First-principles data

- Ge-Ge scission by OH⁻(aq) (Ge model cluster: GeH₂(GeH₃)-GeH₃), microsolvated with 1 extra H2O, 1 mol·L⁻¹ etchant, adduct-free direct route: LC-ωPBE-D3(BJ)/SMD//B3LYP-D4 (remark: this method missed its lab check; the change with temperature is unreliable; with so few waters the barrier may be far off; ωB97M-V's barriers for Ge and SiGe are far above those from measured etch rates) log10 of the Eyring rate per bond in s⁻¹ (80 °C, 1 mol/L of etchant) -2.9
- reaction Al(iPr-amd)(C2H5)2* → Al(C2H5)2* + iPr-amd* on Al/Cu-terminated η2-CuAl(001) (axes b < c < a), iPr-amd: N,N'-diisopropylacetamidinate: harmonic transition-state theory on rev-vdW-DF2 (remark: this method missed its lab check on barriers) log10 of the forward rate constant in s⁻¹ (200 °C) 13.0, log10 of the forward rate constant in s⁻¹ (300 °C) 13.1, log10 of the forward rate constant in s⁻¹ (400 °C) 13.1, log10 of the backward rate constant in s⁻¹ (300 °C, per site at unit coverages) 5.6, log10 of the reaction probability per collision from the gas (300 °C) 0.0
- Ga3AlP4 [P-43m], Ru on Ga's site, an ordered alloy, with the pure elements as reservoirs: hybrid DFT (HSE06) (remark: a hybrid suits this metal reservoir poorly; not checked against measurements) formation energy with Fermi level in mid gap 1.83 eV, most stable charge with Fermi level in mid gap 0.00 e, formation energy with Fermi level at valence band top (charge +1) 0.98 eV, formation energy with Fermi level at valence band top (charge 0) 1.83 eV, formation energy with Fermi level at valence band top (charge -1) 3.30 eV, formation energy with Fermi level at valence band top (charge -2) 5.31 eV
- In-Ga-Zn oxide (amorphous, 3:2:1 metal atomic ratio), Zn atom (bonded to 3 O and 1 H; to 4 O without the defect; 1.69 Å from the defect) at interstitial H (charge -1; as H on metal; nearest metals Ga at 1.7 Å, Zn at 1.7 Å, Ga at 2.4 Å, In at 2.9 Å and In at 2.9 Å): DFT (r2SCAN) (remark: such values missed their lab check; a learned potential made the glass; usually not the lowest form at this charge; the sign means little, as η is near 1) quadrupole coupling C_Q of ⁶⁷Zn 31.5 MHz, field-gradient asymmetry η 0.92
- regular Hf–O bond, near-interface, HfO₂ on Si(001), 1.7 Å into the amorphous HfO2 from interface 1, the upper (001) face of Si against HfO2, total charge 0, reaction: among the atoms of Hf-O + H2O, a step that breaks Si-O, Hf-O and O-H and forms Si-O, Si-O and O-H: HISS (remark: one path at one site in one model; a more direct path may be much lower; more than one step, with one saddle converged; not checked against measurements) energy of the transition state relative to the neutral site alone and H2O in the gas 1.99 eV
- adsorbate-free Ni(111) surface, ordered monolayer of the alkyne C8H6 (R-C≡CH → RCC* + ½ H2, R = phenyl), 4.81 × 10¹⁴ molecules/cm², 2 per cell: rev-vdW-DF2 (remark: this kind of calculation missed its lab check; such tilts were far too large) mean tilt of the tails from the surface normal 17 degrees
- the gas-phase dissociative ionization e⁻ + GeCl3(NCO) → GeCl3⁺ + NCO + 2 e⁻: CCSD(T)//ωB97X-D3(BJ) (remark: not checked against measurements) thermochemical threshold energy at 0 K 12.46 eV
- amorphous HfO2 on amorphous In3GaZn2O8, Hf atom (bonded to 6 O at 1.98 to 2.26 Å; 2.6 Å from the defect's centre; 3.0 Å into the amorphous HfO2 from the interface) at interstitial H (charge +1; 0.7 Å into the amorphous HfO2 from the interface) in a stack: r2SCAN ΔSCF on HSE06 geometries (remark: atoms' shifts narrowly missed their lab check; one small model of the interface; the frozen core made Hf's shifts 21% too large in test molecules) core-level Hf 4f binding-energy shift (relative to the mean line inside the amorphous HfO2 without the defect) 0.49 eV